Ta2TeS3 (space group Imm2), (010) surface by DFT-r2SCAN (remark: on the S side of (010), next to S) → dissociative adsorption barrier of gas-phase H$_{2}$ (r2SCAN) 1.669 eV, final-state energy for H$_{2}$ dissociation onto adjacent sites (r2SCAN) 0.50 eV, E$_{TS}$(H$_{2}$ dissociation, r²SCAN) 1.67 eV
LaNdTe3 (space group Pnma) by derived from HSE06, and from the study of doping limits (r²SCAN+rVV10, against HSE06's band edges) → width of the Fermi-level window between the doping limits 2.29 eV
orthorhombic GaZr$_{2}$Si(110) surface (space group Amm2) by DFT-r2SCAN → vacuum work function 4.23 eV
Ta4MoFe (space group Cmmm) by DFT-r2SCAN → shear modulus G 99 GPa, elastic modulus 257 GPa
cubic Be$_{15}$Ni$_{8}$Hf$_{6}$ (space group Fm$\bar{3}$m) by DFT-PBEsol → V/N 11.1 Å³/atom
tetragonal Pt$_{4}$Sc$_{3}$Li(001) surface (space group P4/mmm) by r²SCAN+rVV10 → surface formation energy 1.50 J/m^2
monoclinic Au$_{4}$Mg$_{5}$Ge (space group C2/m) by DFT-r2SCAN → incompressibility 85 GPa
Tb4GaS3 (space group Pm-3m), (100) surface by RPBE → DFT-RPBE adsorption energy E$_{ads}$ of N 0.13 eV
orthorhombic TaZrP (space group Pnma) by DFT-r2SCAN → incompressibility 190 GPa
orthorhombic Ag$_{2}$GeS$_{3}$ (space group Cmc2$_{1}$) by HSE06 (on a learned potential's structures, which DFT didn't relax again where its forces were small, with any size correction from that potential's own relaxations, and in HSE06's lattice) → HSE06 migration energy for three-dimensional vacancy-mediated Ag diffusion 0.369 eV
orthorhombic Ni$_{2}$BaP$_{4}$ (space group Immm) by DFT-r2SCAN → V/N 17.5 Å³/atom
triclinic Sn$_{4}$TiO$_{10}$ (space group P$\bar{1}$), Al interstitial ($\mathrm{Al_{i}}$) by the study of a defect in HSE06 (with r²SCAN's lattice and size correction) → distance of the deepest charge transition level from the closer band edge, calculated with HSE06 0.72 eV
orthorhombic AlBa$_{3}$Sb$_{3}$(001) surface (space group Cmce) by DFT-r2SCAN (remark: on (001), C next to Ba, H to Ba and Sb) → r2SCAN CH$_{4}$* dissociation barrier 1.68 eV, dissociative adsorption barrier of gas-phase CH$_{4}$ (r2SCAN) 1.554 eV, final-state energy for CH$_{4}$ dissociation onto adjacent sites (r2SCAN) 1.55 eV, E$_{TS}$(CH$_{4}$ dissociation, r²SCAN) 1.55 eV
triclinic Be$_{8}$FeSi$_{7}$As$_{12}$P$_{4}$ (space group P1) by DFT-r2SCAN → density 3.80 g cm⁻³, energy above the convex hull of competing phases 54 meV atom⁻¹, E$_{coh}$ per atom 3.89 eV per atom, DOS at E$_{F}$ 0.06 per eV per atom
full-Heusler Ga$_{2}$IrLi by r²SCAN+rVV10 → net spin moment 0.00 μB per atom
orthorhombic Al$_{7}$Au$_{4}$Y$_{3}$ (space group Immm) by DFT-r2SCAN → ΔE$_{f}$ -0.70 eV per atom